DFT results

Formula; Space group; Case; Method; Remark; Result; experiment
InS; -; two-dimensional structure; DFT (LDA); doubtful: it includes the strain energy of another functional's geometry; formation energy -0.5 eV per atom; -
Mg2BVO6; R3; -; DFT-PBEsol; -; lowest optical phonon frequency at Γ (imaginary shown as negative) 210.4 cm⁻¹; -
ordered Zr0.5Ti0.5S2; P-3m1; +3% isotropic strain within the (0001) plane; PBE+D3(BJ); -; volume per atom 21 A^3/atom; -
AlFe2W; I4/mmm; -; DFT-PBE; -; formation energy -0.2 eV per atom; -
hcp Rh; P63/mmc; -; PET-MAD-S 1.6 (machine-learned potential); -; lowest optical phonon frequency at Γ (imaginary shown as negative) 133.2 cm⁻¹; -
VB2; P63/mmc; -; DFT-PBE; -; "volumetric mass density 4.782 g/cm3; avg. NN distance rNN 1.878 Å; unit-cell edge length a 2.942 Å; unit-cell parameter c 13.45 Å; V-site bond length averaged over the 10 nearest neighbours 2.270 Å"; VB2 (P6/mmm): density = 5.05 g/cm³
SnGeSi14; P-42m; -; GFN1-xTB (tight binding); -; "G_VRH 41.79 GPa; isotropic Young's modulus in the Voigt–Reuss–Hill (VRH) scheme 107.3 GPa; elastic constant C11 123.8 GPa; elastic constant C12 61.34 GPa; elastic constant C13 62.27 GPa; elastic constant C33 124.0 GPa"; -
AgAu3O2; R-3m; +0.75% biaxial strain in the (0001) plane; TPSS; -; "reciprocal of the direction-averaged inverse hole effective mass 0.355 m_e; strain energy per atom 0.289 meV atom⁻¹; mean in-plane stress σ∥ (positive = tensile) 0.396 GPa"; -
2H-GaAgO2; -; -3.6% isotropic strain within the (0001) plane; PBE+D3; -; electron effective mass 0.30 m_e; -
NbN; Fm-3m; -; LAK; -; electronic DOS in a window of about ±0.2 eV centered on the Fermi energy 0.453 states/eV per atom; -
AlIn7As3Sb5; P3m1; -; PET-OMat-S (machine-learned potential); -; bulk modulus B0 42 GPa; -
GaInSeTe; P-3m1; -1% isotropic strain within the (0001) plane; r2SCAN+rVV10; -; theoretical direct gap Eg,dir 0.426 eV; -